Computed values

Within MACE-MPA-0 (machine-learned potential), Sn2Si3Ge5 [I-4m2, No. 119] (+3% biaxial strain in the (100) plane) is found to have an energy relative to the unstrained cell of 14.49 meV/atom and a mean in-plane stress, positive in tension of 3.027 GPa.
Within MACE-MPA-0 (machine-learned potential), TiWTe8 [P422] (-1.2% biaxial strain in the (001) plane) is found to have an energy relative to the unstrained cell of 2.694 meV/atom and a mean in-plane stress, positive in tension of -1.269 GPa.
Within DFT (PBE), SnSi2Ge3 [Cc, No. 9] (+1.5% biaxial strain in the (001) plane, other dimensions held) is found to have an energy relative to the unstrained cell of 5.088 meV/atom and a mean in-plane stress, positive in tension of 2.278 GPa.
Within DFT (PBE), Li2NbBiO6 [R-3, No. 148] (+1.5% biaxial strain in the (0001) plane) is found to have an energy relative to the unstrained cell of 2.907 meV/atom and a mean in-plane stress, positive in tension of 2.783 GPa.
L10 NiFe [P4/mmm] (+1.5% uniaxial strain along [001], other dimensions held) was studied in EAM (force field), where its energy relative to the unstrained cell equals 2.931 meV/atom and its uniaxial stress, positive in tension equals 5.851 GPa.
Within RPBE, a sheet of HfS2 (+1% uniaxial strain along a shortest lattice vector) is found to have an energy relative to the unstrained cell of 0.667 meV/atom and a uniaxial stress, positive in tension of 0.732 N/m.
BST 50/50 (BaSrTi2O6) [P4/mmm, No. 123] (+2.25% shear strain between [110] and [001]) was studied in MACE-MPA-0 (machine-learned potential), where its energy relative to the unstrained cell equals 2.283 meV/atom and its shear stress equals 2.565 GPa.
zinc-blende GaAs [F-43m] (+2.4% biaxial strain in the (110) plane) was studied in DFT (PBE), where its energy relative to the unstrained cell equals 10.45 meV/atom and its mean in-plane stress, positive in tension equals 2.972 GPa.
SrTiGeO5 [P21/c, No. 14] (-2.4% biaxial strain in the (001) plane) was studied in MACE-MPA-0+D3(BJ) (machine-learned potential), where its energy relative to the unstrained cell equals 10.86 meV/atom and its mean in-plane stress, positive in tension equals -5.812 GPa.
TaTi4C5 [R-3m, No. 166] (+0.75% biaxial strain in the (0001) plane) was studied in GFN1-xTB (tight binding), where its energy relative to the unstrained cell equals 1.782 meV/atom and its mean in-plane stress, positive in tension equals 3.861 GPa.
W3MoS8 [Imm2, No. 44] (-4.5% uniaxial strain along [100]) was studied in PBE+D3(BJ), where its energy relative to the unstrained cell equals 29.94 meV/atom and its uniaxial stress, positive in tension equals -12.79 GPa.
Within MACE-MPA-0+D3(BJ) (machine-learned potential), 2H-WSe2 [P63/mmc] (+1.6% uniaxial strain along [1-100], other dimensions held) is found to have an energy relative to the unstrained cell of 3.045 meV/atom and a uniaxial stress, positive in tension of 2.876 GPa.
Within DFT (PBEsol), NaAuC2N2 [R-3] (-1% biaxial strain in the (0001) plane) is found to have an energy relative to the unstrained cell of 0.499 meV/atom and a mean in-plane stress, positive in tension of -0.336 GPa.
Within DFT-LDA, layered alpha-lithium metaaluminate (+0.5% biaxial strain in the (11-20) plane) is found to have an energy relative to the unstrained cell of 0.323 meV/atom and a mean in-plane stress, positive in tension of 1.839 GPa.
MgPb2S2Se [Imm2, No. 44] (+0.5% biaxial strain in the (100) plane) was studied in DFT (PBE), where its energy relative to the unstrained cell equals 0.319 meV/atom and its mean in-plane stress, positive in tension equals 0.500 GPa.
Within PET-MAD-S 1.6 (machine-learned potential), Sn5GeSi4 [R3m, No. 160] (+2% biaxial strain in the (11-20) plane, other dimensions held) is found to have an energy relative to the unstrained cell of 8.712 meV/atom and a mean in-plane stress, positive in tension of 2.446 GPa.
Within MACE-MPA-0 (machine-learned potential), La5YO9 [P3m1, No. 156] (+1.5% biaxial strain in the (11-20) plane) is found to have an energy relative to the unstrained cell of 2.743 meV/atom and a mean in-plane stress, positive in tension of 1.823 GPa.
Within DFT (PBE), Zr3GeO8 [I-42m] (+0.8% biaxial strain in the (001) plane) is found to have an energy relative to the unstrained cell of 1.799 meV/atom and a mean in-plane stress, positive in tension of 3.511 GPa.
Within PET-OMAD-S (machine-learned potential), Cd2Zn6S7Se [P3m1] (+1.6% biaxial strain in the (0001) plane) is found to have an energy relative to the unstrained cell of 4.247 meV/atom and a mean in-plane stress, positive in tension of 1.985 GPa.
Within PET-OMat-S (machine-learned potential), HgZnTe2 [P-4m2, No. 115] (-3% uniaxial strain along [001]) is found to have an energy relative to the unstrained cell of 2.396 meV/atom and a uniaxial stress, positive in tension of -0.762 GPa.
In7NP6 [Imm2, No. 44] (+2.4% shear strain between [010] and [001]) was studied in PET-MAD-S 1.6+D3(BJ) (machine-learned potential), where its energy relative to the unstrained cell equals 2.140 meV/atom and its shear stress equals 1.163 GPa.
Ga5AlP6 [Pm, No. 6] (-1.5% biaxial strain in the (001) plane) was studied in GFN1-xTB (tight binding), where its energy relative to the unstrained cell equals 4.928 meV/atom and its mean in-plane stress, positive in tension equals -2.422 GPa.
hieratite (potassium silicofluoride) (+3% biaxial strain in the (001) plane) was studied in DFT (PBE), where its energy relative to the unstrained cell equals 2.777 meV/atom and its mean in-plane stress, positive in tension equals 0.895 GPa.
Mo2SeTe3 [P3m1, No. 156] (+1.5% uniaxial strain along [11-20]) was studied in rev-vdW-DF2, where its energy relative to the unstrained cell equals 1.957 meV/atom and its uniaxial stress, positive in tension equals 1.776 GPa.